First-principles data

* Lu2CuO4 (space group Cmce): r2SCAN D(E) averaged from about 0.4 eV below to about 0.4 eV above E_F 0.151 states/eV per atom
* MnFeGa2 (space group P4/mmm): LDA D(E) averaged from about 0.4 eV below to about 0.4 eV above E_F 0.811 states/eV per atom, spin polarization near E_F -53.93 %, maximum atom-resolved spin moment 2.296 Bohr magnetons
* ordered Ca0.5Sr0.5Au2 (space group C2/m): HSE06 D(E) averaged from about 0.4 eV below to about 0.4 eV above E_F 0.283 states/eV per atom
* Si4Ge2SnC (space group Cm): SCAN+rVV10 D(E) averaged from about 0.4 eV below to about 0.4 eV above E_F 0.152 states/eV per atom
* Be2V (space group P63/mmc), on the lattice of Be2Mo: HSE06 D(E) averaged from about 0.4 eV below to about 0.4 eV above E_F 0.493 states/eV per atom
* W2Nb2GeSi7 (space group P4mm): r2SCAN+SOC D(E) averaged from about 0.4 eV below to about 0.4 eV above E_F 0.234 states/eV per atom
* NbV3Ni8 (space group Immm), +0.5% biaxial strain in the (001) plane: r2SCAN D(E) averaged from about 0.4 eV below to about 0.4 eV above E_F 0.656 states/eV per atom, ΔE vs. the undeformed cell 0.851 meV/atom, average in-plane stress (σ_xx + σ_yy)/2 (tensile > 0) 2.270 GPa
* CaLa2InS (space group P4/mmm): r2SCAN+D3(BJ)-ATM D(E) averaged from about 0.4 eV below to about 0.4 eV above E_F 0.581 states/eV per atom
* ordered Hf2.5Zr0.5C (space group C2/m): optB88-vdW D(E) averaged from about 0.4 eV below to about 0.4 eV above E_F 0.810 states/eV per atom
* Y10PN (space group P2/m), ε_biax = +3% in the (001) plane: r2SCAN D(E) averaged from about 0.4 eV below to about 0.4 eV above E_F 1.282 states/eV per atom, ΔE vs. the undeformed cell 18.98 meV/atom, average in-plane stress (σ_xx + σ_yy)/2 (tensile > 0) 3.148 GPa
* LaY2Al9 (space group R-3m): r2SCAN D(E) averaged from about 0.4 eV below to about 0.4 eV above E_F 0.466 states/eV per atom
* Ge5C (space group P-6m2), on the lattice of Si5C: r2SCAN+SOC D(E) averaged from about 0.4 eV below to about 0.4 eV above E_F 0.134 states/eV per atom